DFT results

Calculations on KAuSe₂ (P4/mbm, #127) ((100) plane strained biaxially by -1%) with DFT-LDA yield a calculated electronic band gap of 0.66 eV.